Calculations on HfS6VZr (Cm) with rVV10 yield an atomic volume of 21 Å³ per atom.

Calculations on Ti4Au4Al3Tl (P-43m) with DFT-PBEsol (remark: doubtful) yield a hole effective mass (harmonic mean over directions) of 0.783 m_e.